Computed values

We ran r2SCAN with HSE06 band edges on a magnesium-on-zinc antisite (Mg$_{Zn}$) in Mg1 N2 Zn2 in P$\bar{3}$m1, no. 164 (chemical potential limit: equilibrium with host decomposition phases) and found that its defect formation energy at the valence band maximum (q = 0) is 0.28 eV.

When lanthanum on the barium site (La$_{Ba}$) in As1 Ba1 F7 in P$\bar{1}$, no. 2 (optimal growth conditions for forming the defect) is calculated with r2SCAN with HSE06 band edges, the defect formation energy at the valence band maximum (q = +1) is -2.68 eV and the defect formation energy at the valence band maximum (q = -1) is 5.93 eV.